Calculated properties

1. baddeleyite (zirconium oxide), Rh_Zr, net spin 3 μB at charge +2 and 2 μB at charge +1: r²SCAN (remark: the same atoms are lower as another defect) ΔQ in the one-dimensional configuration coordinate diagram (+2/+1) 1.53 amu^½ Å, maximum atomic displacement between charge states +2 and +1 0.15 Å
2. amorphous mixed oxide of indium, gallium and zinc in the atomic proportions 2:1:1, O atom (bonded to 1 In, 2 Ga and 1 Zn; 3.24 Å from the defect) at an O vacancy (charge +2; the missing O was bonded to 3 In and 1 Zn; nearest metals In at 2.1 Å, In at 2.4 Å, Zn at 2.5 Å, In at 2.8 Å and Zn at 3.1 Å): r²SCAN (remark: such values missed their lab check; a learned potential made the glass; includes a lasting rearrangement of the glass) ¹⁷O quadrupole coupling C_Q (eQV_zz/h) -3.78 MHz, quadrupole asymmetry parameter η 0.71
3. dissociative electron attachment to gas-phase CHFBrI yielding H⁻ and CFBrI: CCSD(T)//ωB97X-D3(BJ) (remark: not checked against measurements) thermochemical onset at 0 K 3.33 eV
4. the reaction Ir(CH2CHCH2)(CO)3* + O* → Ir(CH2CCH2)(CO)3* + OH* on Ir(111): harmonic transition-state theory on RPBE//rev-vdW-DF2 (remark: a bond is so stretched that an adsorbate may be little more than its pieces; a ligand is bound by another atom than usual; the barrier may be far too high, as the path may not begin at the reactant's lowest pose) log10 k_fwd (s⁻¹ per site, unit coverages) at 200 °C -3.3, log10 k_fwd (s⁻¹ per site, unit coverages) at 300 °C -0.4, log10 k_fwd (s⁻¹ per site, unit coverages) at 400 °C 1.7
5. amorphous Al2O3 with 7.2 OH per nm², MoO2Cl2 adsorbed on a full inhibitor layer of hexanethiol (bound by HexSH + OH* → C6H13S* + H2O; 4.5 per nm²), less one molecule per cell,, 1.11 nm² cell: transition-state theory on r2SCAN+rVV10 (remark: not checked against measurements; one patch of a glass that a learned potential made; the slab has a lower form; with estimated vibrations) lg(k_des/s⁻¹), molecular desorption, T = 250 °C 12.5
6. AlCl + NH2 dissociation channel of the isolated AlCl(NH2) molecule: B2GP-PLYP-D3(BJ)//ωB97X-D3(BJ) (remark: not checked against measurements) BDE(0 K) 2.49 eV
7. gas-phase dissociative electron attachment e⁻ + GaBr3(SMe2) → GaBr2(SMe2) + Br⁻: PBE0-D3(BJ)//ωB97X-D3(BJ) (remark: not checked against measurements) thermochemical onset at 0 K 0.47 eV
8. Fe substituting for Hf in free-standing monolayer 1T-HfS2: rev-vdW-DF2 (remark: such values missed their lab check) (-1/0) thermodynamic transition level above the valence band edge 0.94 eV, (-1/0) thermodynamic transition level below the conduction band edge 0.28 eV, (0/-1) charge transition level relative to the vacuum level -5.58 eV, (-2/-1) thermodynamic transition level above the valence band edge 1.40 eV, (-2/-1) thermodynamic transition level below the conduction band edge -0.18 eV, (-1/-2) charge transition level relative to the vacuum level -5.12 eV